- polar Pca2₁ HfO2 containing Ba on 6.25% of cation sites together with compensating O-site vacancies on 3.12% of O sites, biaxially strained (0%) (111) film, one Hf30Ba2O62 special quasi-random supercell, monodomain state, direction 1 the long axis and direction 3 the polar axis, with P measured from fluorite: LDA (remark: not checked against measurements) elastic constant C11 381 GPa, elastic constant C22 339 GPa, elastic constant C33 346 GPa, elastic constant C23 114 GPa, elastic constant C13 120 GPa, elastic constant C12 145 GPa